Calculated properties

Q: What does GGA-PBEsol give for ordered AlP0.4As0.2Sb0.4 in R3m, no. 160?
A: The elastic constant C33 is 134.1 GPa, the elastic constant C44 is 30.43 GPa, the Poisson's ratio (Hill average) is 0.274, the Vickers hardness (empirical estimate) is 5.381 GPa, the longitudinal speed of sound in a polycrystal is 5.702 km/s and the transverse speed of sound in a polycrystal is 3.180 km/s.

Q: What does GGA-PBEsol give for W8Ru in I4/mmm?
A: The elastic constant C33 is 499.7 GPa, the elastic constant C44 is 138.2 GPa, the Poisson's ratio (Hill average) is 0.314, the longitudinal speed of sound in a polycrystal is 5.180 km/s, the transverse speed of sound in a polycrystal is 2.699 km/s and the elastic Debye temperature is 360.6 K.

Task: estimate the GGA-PBEsol result for Ti2Nb2GaC3 in P6_3/mmc, no. 194.
Answer: elastic constant C33 326.8 GPa, elastic constant C44 148.0 GPa and Poisson's ratio (Hill average) 0.216

Task: estimate the GGA-PBEsol result for SrIr2As2 in I4/mmm, no. 139.
Answer: elastic constant C33 107.9 GPa, elastic constant C44 3.29 GPa and Poisson's ratio (Hill average) 0.390

Task: estimate the GGA-PBEsol result for Ru2ZnO6 in P4_2/mnm, no. 136.
Answer: elastic constant C33 417.2 GPa, elastic constant C44 95.69 GPa and Poisson's ratio (Hill average) 0.336

Task: estimate the HSE result for Sc3AuAl2 in P4/mmm, no. 123.
Answer: elastic constant C33 125.1 GPa, elastic constant C44 77.00 GPa, Poisson's ratio (Hill average) 0.276, longitudinal speed of sound in a polycrystal 5.258 km/s, transverse speed of sound in a polycrystal 2.923 km/s and elastic Debye temperature 360.7 K

Q: What does GGA-PBEsol give for PdNiCu4 in P4/mmm, no. 123?
A: The elastic constant C33 is 192.1 GPa, the elastic constant C44 is 115.0 GPa, the Poisson's ratio (Hill average) is 0.367, the longitudinal speed of sound in a polycrystal is 5.079 km/s, the transverse speed of sound in a polycrystal is 2.329 km/s and the elastic Debye temperature is 343.9 K.

Q: What does GGA-PBEsol give for TiW4 in I4/m?
A: The elastic constant C33 is 467.3 GPa, the elastic constant C44 is 105.2 GPa, the Poisson's ratio (Hill average) is 0.314, the longitudinal speed of sound in a polycrystal is 5.050 km/s, the transverse speed of sound in a polycrystal is 2.629 km/s and the elastic Debye temperature is 350.8 K.

Q: What does r²SCAN give for HfSe4 in P4/mcc?
A: The elastic constant C33 is 114.5 GPa, the elastic constant C44 is 21.56 GPa, the Poisson's ratio (Hill average) is 0.196, the longitudinal speed of sound in a polycrystal is 3.669 km/s, the transverse speed of sound in a polycrystal is 2.256 km/s and the elastic Debye temperature is 253.9 K.

Q: What does GGA-PBEsol give for RbYIn2I6 in R3?
A: The elastic constant C33 is 11.46 GPa, the elastic constant C44 is 4.43 GPa, the Poisson's ratio (Hill average) is 0.417, the longitudinal speed of sound in a polycrystal is 1.837 km/s, the transverse speed of sound in a polycrystal is 0.694 km/s and the elastic Debye temperature is 65.71 K.

Q: What does GGA-PBEsol give for BaScP in P4/nmm?
A: The elastic constant C33 is 25.99 GPa, the elastic constant C44 is 5.48 GPa and the Poisson's ratio (Hill average) is 0.279.

Task: estimate the GGA-PBEsol result for Hf3GaN2 in P6_3/mmc, no. 194.
Answer: elastic constant C33 313.5 GPa, elastic constant C44 139.2 GPa and Poisson's ratio (Hill average) 0.236